Computed values

| Crystal | System | Theory | Remark | Result |
|---|---|---|---|---|
| single In adatom on 1L h-BN | - | transition-state theory on PBEsol | the same calculation in r2SCAN+rVV10 missed its lab check on barriers; the prefactor is assumed, and may be tenfold off; only a scale, as the barrier is under 3 kT | site-to-site jump frequency per path along the easiest direction at 25 °C 3.5e+12 s⁻¹; site-to-site jump frequency per path along the easiest direction at 100 °C 4.9e+12 s⁻¹; site-to-site jump frequency per path along the easiest direction at 250 °C 7.8e+12 s⁻¹; site-to-site jump frequency per path along the easiest direction at 400 °C 1.1e+13 s⁻¹ |
| the reaction Ir(EtCp)(chd)* → Ir(chd)* + (EtCp)* on Ir(211) precovered with 5.5 H per nm² | 1.82 nm² cell, chd: 1,3-cyclohexadiene | harmonic transition-state theory on rev-vdW-DF2 | this method missed its lab check on clean surfaces' barriers; an adsorbate's ring lies on the surface, and has nearly left its metal; may be too fast, as any rise to the separated fragments isn't counted | log10 of the rate constant of the forward reaction in s⁻¹ at 200 °C 11.4; log10 of the rate constant of the forward reaction in s⁻¹ at 300 °C 11.8; log10 of the rate constant of the forward reaction in s⁻¹ at 400 °C 12.0 |